{"compound": "clean h-La2O3(0001) surface", "system": "O atom (in CHO2; bonded to C, and to La of the surface; accepting an H bond from O) of reacted HCOOH (split into CHO2 (on La) and H (on O)), at a coverage of 0.83/nm²", "method": "r2SCAN ΔSCF on r2SCAN+rVV10 geometries", "remark": "its lab check passed, but had no case like this; other products may be lower; a little less sure, as it converged slowly", "EB(O 1s) (adsorbate-free surface E_vac = 0, calibrated to one experimental line) [eV]": 536.40}
{"compound": "gas-phase ion-pair formation e⁻ + Pt(CO)2(NCMe) → Pt(CO)2⁻ + MeCN⁺ + e⁻", "system": "NCMe: acetonitrile", "method": "CCSD(T)//ωB97X-D3(BJ)", "remark": "not checked against measurements", "thermochemical reaction threshold ΔE(0 K) [eV]": 11.62}
{"compound": "HF/β-Si3N4(0001) (reconstructed, initially bare, HF coverage 9.3 nm⁻²)", "system": "removal of one surface atom as SiF4(g), periodic surface cell, 1.50 nm² in area", "method": "r2SCAN+rVV10", "remark": "not checked against measurements; a rebuilt layer, which a real surface needn't reach; an upper bound", "minimum removal energy over the sites sampled, any ligands coming from the surface [eV]": 2.20}
{"compound": "exchange reaction SiH2F2(g) + BH3(g) → SiH3F(g) + BH2F(g)", "method": "ωB97X-D3(BJ)", "entropy of reaction at 298 K and 1 bar [J/(mol K)]": 10.2, "ΔZPVE from reactants to products [kJ/mol]": 2.2}